Calculated properties

formula, symmetry, system, theory, "migration barrier for Cu by vacancies, by a learned potential [eV]"
CuLi₄Cl₅, #10, "ion: Cu, by: vacancy", the learned potential PET-MAD (on structures that it relaxed and DFT didn't), 0.08